MgCd2Zn3O6 (space group Cm), +1.2% biaxial strain in the (100) plane
functional: LDA
hole effective mass (harmonic mean over directions): 0.346 m_0